When the etch step (*N)2SiF2 + CHF3(g) → (*N)SiF3 + *N(CHF2) (CHF3 breaking the Si-N back bond; once the site has reacted with 1 HF) on amorphous Si3N4 surface with 4.3 F/nm² and 4.3 NH/nm² (at the Si that starts bonded to F at 1.58, F at 1.58, N at 1.72 and N at 1.74 Å, whose 1.72 Å bond breaks, 1.16 nm² cell) is calculated with r2SCAN+rVV10 (remark: its edge-sharing tetrahedra may be unusually reactive; one patch of a glass that a learned potential made; one site of one small amorphous model; the surface is metastable, as it has a lower form), the ZPE correction to ΔE_rxn (product relative to separated reactants) is 0.05 eV.
When the reaction BH3(g) + H* → BH2* + H2(g) (exchange with a surface group; the two bonds swap partners) at a surface Ge atom on H-covered Ge(111) (1.25 nm² cell) is calculated with r2SCAN+rVV10, the zero-point energy correction to the reaction energy from the separated reactants to the separated products is -0.09 eV.
We ran r2SCAN+rVV10 on the etch step (*O)2(*S)SiF + CH3F(g) → (*O)(*S)SiF2 + *OCH3 (CH3F breaking the Si-O back bond; S in place of one of the site's O neighbours) on α-cristobalite SiO2(101) with 4.9 Q3 silanols per nm² (1.63 nm² cell) and found that its ZPVE correction to ΔE_rxn (product relative to separated reactants) is 0.10 eV.
We ran r2SCAN+rVV10 on the etch step PF3(g) → F (on 2 Zn) + PF2 (on 1 O and 1 Zn) (PF3 breaking its P-F bond) on pristine (10-10) facet of hexagonal wurtzite ZnO (1.34 nm² cell) and found that its ZPE correction to ΔE_rxn (product relative to separated reactants) is 0.01 eV.
We ran r2SCAN+rVV10 on the reaction Ga(CH3)3(g) + H* → Ga(CH3)2* + CH4(g) (exchange with a surface group; the molecule's C atom bonds to the surface group's H atom, and the rest of the molecule stays on the surface) at a surface Ga atom on H-covered GaN(0001) (H on three top atoms in four, 1.05 nm² cell) (remark: other bonds change too; the product isn't quite the equation's) and found that its zero-point energy correction to the reaction energy from the separated reactants to the separated products is 0.09 eV.
We ran r2SCAN+rVV10 on the etch step O3(g) → O (on 3 Mo) + O2 (near the surface, with no covalent bond to it) (O3 breaking its O-O bond) on monolayer MoS2, with one top S in 16 missing (1.40 nm² cell) and found that its ZPVE correction to ΔE_rxn (product relative to separated reactants) is 0.04 eV.
We ran r2SCAN+rVV10 on the reaction Si-O + H2O → Si-OH + H-O of one molecule with one Si-O bond in HfSiO4 (amorphous) (at one 1.61 Å bond picked as typical, with the attacked Si bonded to 4 O, and the leaving O to 1 Si and 2 Hf at angles of 96° and 159° to the bond) (remark: a learned potential made the glass; other bonds change too; the attacked bond doesn't fully break) and found that its ZPE correction to the reaction energy (from the gas-phase molecule and pristine glass) is 0.13 eV.
We ran r2SCAN+rVV10 on the etch step O3(g) → O (on 1 Ir) + O2 (on 2 Ir) (O3 breaking its O-O bond) on uncovered Ir(111) surface (1.02 nm² cell) (remark: its electronic state is in doubt) and found that its ZPVE correction to ΔE_rxn (product relative to separated reactants) is 0.04 eV.
When the reaction SiH3Cl(g) → SiH2Cl* + H* (dissociative adsorption) at neighbouring atoms of two dimers in one row (bare Si and bare Si) on clean Si(001)-(2×1) surface (2.36 nm² cell) is calculated with r2SCAN+rVV10 (remark: the path was followed in a higher electronic state), the ZPE(product) − ZPE(separated reactants) is 0.04 eV.
We ran r2SCAN+rVV10 on the reaction PH2C(CH3)3(g) → PHC(CH3)3* + H* (dissociative adsorption) at the two atoms of one dimer (bare As and bare As) on c(4×4)β reconstruction of clean GaAs(001) (the dimer is the middle one of its block, 1.28 nm² cell) (remark: other bonds change too) and found that its ZPE(product) − ZPE(separated reactants) is -0.03 eV.
We ran r2SCAN+rVV10 on the reaction AsHC(CH3)3* → AsH* + H* + CH2C(CH3)2(g) (β-hydride elimination; the group's β H atom goes to a surface Ge atom that is three or more bonds from its site) at the two atoms of one dimer (Ge-AsHC(CH3)3 and Ge-H) on Ge monolayer on Si(001)-(2×1), bare except at the reaction site (2.36 nm² cell) and found that its ΔE_ZPE of the reaction, with the products at infinite separation is -0.17 eV.
We ran r2SCAN+rVV10 on the reaction 2 P (top layer) → P2(g) + a dimer vacancy (desorption of a group V dimer) at the two atoms of one dimer (bare P and bare P) on clean Si(001)-(2×1) surface (2.36 nm² cell) (remark: its electronic state is in doubt) and found that its ΔE_ZPE of the reaction, with the products at infinite separation is -0.12 eV.
When the reaction Al-O + H2O → Al-OH + H-O of one molecule with one Al-O bond in Zr2Al2O7 (amorphous) (at one 1.79 Å bond picked for a low product, with the attacked Al bonded to 4 O, and the leaving O to 2 Al and 1 Zr at angles of 112° and 135° to the bond) is calculated with r2SCAN+rVV10 (remark: a learned potential made the glass; other bonds change too; the molecule falls apart with no barrier; the attacked bond doesn't fully break), the ZPE correction to the reaction energy (from the gas-phase molecule and pristine glass) is 0.15 eV.
We ran r2SCAN+rVV10 on the etch step *AuCl + *Cl → AuCl2(g) (the Au is an adatom, and takes Cl from the terrace) on Au(111) + 0.9 Cl nm⁻² (terrace) (1.16 nm² cell) (remark: the open-shell product is less sure) and found that its ZPE(separated products) − ZPE(reactants) is -0.01 eV.
When the etch step *Ti + *OH + HF(g) + H2O(g) → *Ti-F + H2O(g) + H2O(g) (HF turning OH into H2O, with H2O as the proton's relay) on anatase TiO2(001) with 4.7 terminal OH groups per nm², hydroxylated (1.28 nm² cell) is calculated with r2SCAN+rVV10 (remark: other bonds change too), the zero-point energy correction to the reaction energy, from separated reactants to separated products is 0.01 eV.
When the reaction Si-O + H2O → Si-OH + H-O of one molecule with one Si-O bond in amorphous La2Si2O7 (at one 1.61 Å bond picked for a low transition state, with the attacked Si bonded to 4 O, and the leaving O to 1 Si and 2 La at angles of 115° and 144° to the bond) is calculated with r2SCAN+rVV10 (remark: a learned potential made the glass; other bonds change too; the attacked bond doesn't fully break), the ZPE correction to the reaction energy (from the gas-phase molecule and pristine glass) is 0.11 eV.